Formula	System	Functional	Remark	Isotropic ³¹P hyperfine coupling a [MHz]	Axial ³¹P hyperfine coupling b (A∥ = a + 2b) [MHz]
zincblende GaP	S–vacancy complex (SP–VGa), charge -1, spin 1/2, about Cs symmetry, nucleus: P with 4 Ga at 2.36 to 2.38 Å, 3.97 Å from the atom with the most spin, mean of 2 alike	PBEsol on HSE06 geometries	the isotropic part lacks core polarization; in a test radical the isotropic part was over 25% off the all-electron value	15.2	9.03
zincblende InP	Cd–Cd complex (CdIn–CdIn), charge -1, spin 1/2, about C2v symmetry, nucleus: P with 4 In at 2.56 to 2.57 Å, 8.34 Å from the atom with the most spin, mean of 2 alike	r2SCAN on HSE06 geometries	probably depends on the cell's size; the isotropic part lacks core polarization	13.6	10.2